Computed values

GGA-PBE gives a neutral vacant As site (Va(As)) (next to 1 Al and 3 In) in In2AlPAs2 (No. 8) (pure-element reservoirs, 36-atom supercell) a defect formation energy of 2.61 eV.

PET-OMat-S (machine-learned potential) gives a neutral vacant Cu site (Va(Cu)) in L11 PtCu (No. 166) (32-atom supercell, Cu-rich conditions) a defect formation energy of 1.11 eV.

GGA-PBEsol predicts that a neutral vacant W site (Va(W)) (site 2 of 2) in W3MoSi8 (No. 47) (pure-element reservoirs, 24-atom supercell) (remark: doubtful: it includes the strain energy of another functional's geometry) has a defect formation energy of 3.47 eV.

GGA-PBE predicts that a neutral Pd-on-Ni antisite in L12 Ni3Pd (Pm-3m) (32-atom cell, Pd-rich) has a defect formation energy of 0.17 eV.

SevenNet-l3i5 (machine-learned potential) predicts that a neutral O interstitial in Ta2O5 (Cmmm) (28-atom cell, O-rich) has a defect formation energy of 1.02 eV.

MACE-MPA-0 (machine-learned potential) predicts that a neutral In-on-Al antisite (In(Al)) (site 2 of 2) in InGaAl2O6 (No. 8) (pure-element reservoirs, 30-atom supercell) (remark: doubtful: it relaxed to a cell whose proportions differ from the given one's by over 8%) has a defect formation energy of 3.96 eV.

GGA-PBEsol predicts that a neutral vacant Si site (Va(Si)) in AlB2-type yttrium disilicide (24-atom supercell, Y-rich conditions) has a defect formation energy of -1.33 eV.

RPBE gives a neutral vacant Na site (Va(Na)) in pyrochlore sodium metaantimonate (pure-element reservoirs, 40-atom supercell) (remark: doubtful: it includes the strain energy of another functional's geometry) a defect formation energy of 4.08 eV.

r²SCAN gives a neutral vacant Ge site (Va(Ge)) (site 6 of 6) in Ge3Si (No. 156) (32-atom supercell, Ge-rich conditions) (remark: doubtful) a defect formation energy of 2.61 eV.

GGA-PBE predicts that a neutral Ti-on-Hf antisite (Ti(Hf)) in HfZrTiN3 (No. 44) (pure-element reservoirs, 30-atom supercell) (remark: doubtful) has a defect formation energy of 0.07 eV.

PET-OMat-S (machine-learned potential) gives a neutral Li interstitial (Li(i)) in lithium bismuthate (LiBiO3) (No. 148) (pure-element reservoirs, 40-atom supercell) a defect formation energy of -3.02 eV.

BLYP predicts that a neutral vacant Cl site (Va(Cl)) in dipotassium tetrachloroplatinate (K2PtCl4) (No. 123) (pure-element reservoirs, 28-atom supercell) has a defect formation energy of 2.76 eV.